First-principles data

[PBE+D3(BJ)] HfSe2, sheet, two layers, turned 180°, Se over Se: interlayer binding energy of the bilayer = 0.274 J/m²
[PET-OMAD-S+D3(BJ) (machine-learned potential)] moly disulfide, two-dimensional crystal, parallel bilayer, S-on-S stacking: interlayer binding energy of the bilayer = 0.595 J/m²
[PBE+D3(BJ)] platinum(IV) selenide, two-dimensional crystal, two monolayers stacked with a 180° twist, selenium above deeper-lying selenium: interlayer binding energy of the bilayer = 0.514 J/m²
[HSE06] BiSbSe3, two-dimensional crystal, 2L, θ = 180°, Se atop Se (remark: doubtful: it includes the strain energy of another functional's geometry): interlayer binding energy of the bilayer = -0.038 J/m²
[PBEsol+D3(BJ)] In2SeS, sheet, two layers, turned 180°, S over Se: interlayer binding energy of the bilayer = 0.308 J/m²
[PBE+D3(BJ)] gallium monotelluride, two-dimensional crystal, parallel bilayer, Te-on-Te stacking: interlayer binding energy of the bilayer = 0.185 J/m²
[MACE-MPA-0+D3(BJ) (machine-learned potential)] ordered In0.5Ga0.5S, two-dimensional crystal, bilayer, 0° twist, S at the hollow site: interlayer binding energy of the bilayer = 0.318 J/m²
[LDA] tungsten(IV) selenide, two-dimensional crystal, two monolayers stacked with a 180° twist, selenium above tungsten: interlayer binding energy of the bilayer = 0.217 J/m²
[HSEsol] SbGaSe2S, sheet, two layers, parallel, Se over S (remark: doubtful: it includes the strain energy of another functional's geometry): interlayer binding energy of the bilayer = 0.002 J/m²
[PBE+D3(BJ)] indium(II) sulfide, two-dimensional crystal, two monolayers stacked with a 180° twist, sulfur over hollow sites: interlayer binding energy of the bilayer = 0.285 J/m²
[PBE+D3(BJ)] ordered GaTe0.5Se0.5, two-dimensional crystal, two monolayers stacked with a 180° twist, selenium over hollow sites: interlayer binding energy of the bilayer = 0.305 J/m²
[MACE-MPA-0+D3(BJ) (machine-learned potential)] Bi2SeTe2, two-dimensional crystal, parallel-stacked bilayer, Te on top of Bi: interlayer binding energy of the bilayer = 0.413 J/m²
[PBE+D3(BJ)] dibismuth tritelluride, two-dimensional crystal, 2L, θ = 180°, Te atop Te: interlayer binding energy of the bilayer = 0.223 J/m²
[PBE+D3(BJ)] CdSc2Se4, two-dimensional crystal, two stacked monolayers, same orientation, selenium above deeper-lying selenium: interlayer binding energy of the bilayer = 0.285 J/m²
[rev-vdW-DF2] WS2, sheet, two layers, parallel, S over S: interlayer binding energy of the bilayer = 0.230 J/m²
[r2SCAN+D4] ordered In0.5Ga0.5Te, two-dimensional crystal, parallel-stacked bilayer, Te on top of Ga: interlayer binding energy of the bilayer = 0.194 J/m²